## rhombohedral intermetallic Al<sub>5</sub>Mo (R-3c), rearranged configuration of C initially on the Mo site
RPBE + defect scattering theory results
remark: not checked against measurements; a host atom left its site as it relaxed; another form has nearly the same energy
residual resistivity in the dilute limit (averaged over directions): 79.2 μΩ cm per at.%

## tetragonal Mo<sub>5</sub>Si<sub>3</sub> (molybdenum silicide) (I4/mcm), pair made of an interstitial N atom and a Mo vacancy, vacancy on the 16k Mo site, in a hole beside the vacant site
LAK + defect scattering theory results
remark: not checked against measurements
residual resistivity in the dilute limit (averaged over directions): 59.8 μΩ cm per at.%

## CaSi2 (R-3m), interstitial Cl next to a vacancy of Si, vacancy on the 6c Si site whose nearest neighbor is Si at 2.38 Å
RPBE + defect scattering theory results
remark: not checked against measurements
residual resistivity in the dilute limit (averaged over directions): 99.7 μΩ cm per at.%

## tetragonal intermetallic Al<sub>4</sub>Ca (I4/mmm), pair made of an interstitial N atom and a Ca vacancy
r²SCAN + defect scattering theory results
remark: not checked against measurements; probably only metastable against splitting into two defects
residual resistivity in the dilute limit (averaged over directions): 41.4 μΩ cm per at.%
residual resistivity in the dilute limit (along a): 22.8 μΩ cm per at.%
residual resistivity in the dilute limit (along c): 78.7 μΩ cm per at.%

## Ni5Al3 (Cmmm), added Al atom, having taken the site of one Ni, which it pushed off, with the a axis shorter than b
PBEsol + defect scattering theory results
remark: not checked against measurements; less reliable, as a host atom has left its site; may depend on the cell's size
residual resistivity in the dilute limit (averaged over directions): 46.5 μΩ cm per at.%

## NiSi2 (Fm-3m), C at a vacancy of Ni near Ni on Si's site
r²SCAN + defect scattering theory results
remark: not checked against measurements; the real crystal may never be dilute in its defects; may depend on the cell's size
residual resistivity in the dilute limit: 44.0 μΩ cm per at.%

## TiSi (Pnma), added Ti atom, having taken the site of one Si, which it pushed off
r²SCAN + defect scattering theory results
remark: not checked against measurements; only the initial slope, as a whole at.% may add far less; less reliable, as a host atom has left its site; it's magnetic in only some functionals
residual resistivity in the dilute limit (averaged over directions): 106 μΩ cm per at.%
residual resistivity in the dilute limit (along a): 109 μΩ cm per at.%
residual resistivity in the dilute limit (along b): 106 μΩ cm per at.%
residual resistivity in the dilute limit (along c): 104 μΩ cm per at.%

## cubic intermetallic OsAl (Pm-3m), pair made of an interstitial N atom and an Os vacancy
LAK + defect scattering theory results
remark: not checked against measurements; spin-orbit coupling would change it
residual resistivity in the dilute limit: 11.5 μΩ cm per at.%

## cubic intermetallic Zr<sub>3</sub>Al (Pm-3m), pair made of an interstitial O atom and an Al vacancy
RPBE + defect scattering theory results
remark: not checked against measurements
residual resistivity in the dilute limit: 13.7 μΩ cm per at.%

## cubic intermetallic LiAl (Fd-3m), pair made of an interstitial N atom and a Li vacancy
r²SCAN + defect scattering theory results
remark: not checked against measurements; only metastable, as the same atoms are lower as a pair
residual resistivity in the dilute limit: 212 μΩ cm per at.%

## tetragonal intermetallic Al<sub>3</sub>Hf (I4/mmm), pair made of an interstitial O atom and a Hf vacancy, tetragonal D0_22-ordered, space group I4/mmm (No. 139)
r²SCAN + defect scattering theory results
remark: not checked against measurements
residual resistivity in the dilute limit (averaged over directions): 36.2 μΩ cm per at.%
residual resistivity in the dilute limit (along a): 32.6 μΩ cm per at.%
residual resistivity in the dilute limit (along c): 43.5 μΩ cm per at.%

## CoSi2 (Fm-3m), added Ga atom, having taken the site of one Co, which it pushed off
r²SCAN + defect scattering theory results
remark: not checked against measurements; less reliable, as a host atom has left its site; probably only metastable against splitting into two defects
residual resistivity in the dilute limit: 14.7 μΩ cm per at.%

## orthorhombic HfSi<sub>2</sub> (hafnium silicide) (Cmcm), pair made of an interstitial N atom and a Si vacancy, vacancy on the 4c Si site whose nearest neighbor is Si at 2.58 Å, in a hole beside the vacant site
RPBE + defect scattering theory results
remark: not checked against measurements
residual resistivity in the dilute limit (averaged over directions): 72.3 μΩ cm per at.%

## tetragonal Pt<sub>2</sub>Si (platinum silicide) (I4/mmm), pair made of an interstitial O atom and a Si vacancy, in a hole beside the vacant site
PBEsol + defect scattering theory results
remark: not checked against measurements
residual resistivity in the dilute limit (averaged over directions): 24.3 μΩ cm per at.%

## cubic intermetallic Al<sub>2</sub>Sc (Fd-3m), pair made of an interstitial O atom and a Sc vacancy
r²SCAN + defect scattering theory results
remark: not checked against measurements
residual resistivity in the dilute limit: 44.7 μΩ cm per at.%

## Cu3Al (Pmmn), O at a vacancy of Cu near Cu on Al's site, with the a axis shorter than b
PBEsol + defect scattering theory results
remark: not checked against measurements
residual resistivity in the dilute limit (averaged over directions): 15.3 μΩ cm per at.%